| crystal | case | theory | remark | result |
|---|---|---|---|---|
| nucleophilic cleavage by F⁻ of the Si–N bond in the Si(OH)₃-NHSiH₃ cluster model of Si3N4 in aqueous media | explicit solvation by 2 further H2O, 1 mol dm⁻³ etchant, by an associative mechanism | ωB97M-V/SMD//B3LYP-D4 | this method missed its lab check | free energy of the pre-reaction complex with respect to the isolated reactants at 25 °C -0.4 kJ mol⁻¹; ΔG of TS1 for Si-F bond formation at 25 °C with respect to the separate reactants 11.6 kJ mol⁻¹; ΔG for forming the first intermediate, an adduct, from the separate reactants at 25 °C 9.8 kJ mol⁻¹; ΔG of TS2 vs. separated reactants (H transfer, 25 °C) 50.2 kJ mol⁻¹; Gibbs free energy of the second intermediate (adduct) relative to the separated reactants at 25 °C 48.9 kJ mol⁻¹; ΔG(separated reactants → adduct IM3) at 25 °C 33.6 kJ mol⁻¹ |
| Si-Si oxidation in the Si(SiH₃)₂F-SiH₃ silicon cluster model by H₂SO₅(aq) | nonconcerted oxidation, 3 additional explicit H₂O, 1 M preformed etchant complex | r2SCAN-D4/SMD//B3LYP-D4 | this method missed its lab check | free energy of the pre-reaction complex with respect to the isolated reactants at 25 °C 29.2 kJ mol⁻¹; ΔG(separated reactants → intermediate adduct) at 25 °C 82.9 kJ mol⁻¹; free energy of the second transition state (Si–O bond forming, Si–Si and O–O bonds breaking, hydrogen transfer) with respect to the isolated reactants at 25 °C 75.7 kJ mol⁻¹; Gibbs energy ΔG of the post-reactive complex relative to the reactants at infinite separation (25 °C) -477.9 kJ mol⁻¹ |
| the aqueous cleavage of the Si-N bond of Si(CH3)3-NHSiH3 (a cluster model of SiCN) by HF with H3PO4 | 3 further explicit waters, etchant at 1 mol/L, its parts already together, direct path with no adduct | r2SCAN-D4/SMD//B3LYP-D4 | this method missed its lab check | free energy of the pre-reaction complex with respect to the isolated reactants at 25 °C 0.4 kJ mol⁻¹; transition-state free energy relative to infinitely separated reactants at 25 °C (Si–F bond forms as Si–N bond breaks, with H transfer) 32.6 kJ mol⁻¹; Gibbs energy ΔG of the post-reactive complex relative to the reactants at infinite separation (25 °C) -51.2 kJ mol⁻¹ |
| Si-O bond-breaking step in wet etching of low-k SiCOH (modeled by the Si(CH₃)(OH)₂-OSiH₃ cluster) by aqueous HF₂⁻ | explicit solvation by 4 further H2O, 1 mol dm⁻³ etchant, by an associative mechanism | PBE0-D3(BJ)/SMD//B3LYP-D4 | this method missed its lab check | free energy of the pre-reaction complex with respect to the isolated reactants at 25 °C 6.5 kJ mol⁻¹; ΔG of TS1 for Si-F bond formation at 25 °C with respect to the separate reactants 54.0 kJ mol⁻¹; ΔG(separated reactants → intermediate adduct) at 25 °C 49.7 kJ mol⁻¹; G(TS2) − G(separated reactants) for Si–O bond breaking with H transfer at 25 °C 56.7 kJ mol⁻¹; Gibbs energy ΔG of the post-reactive complex relative to the reactants at infinite separation (25 °C) 12.2 kJ mol⁻¹ |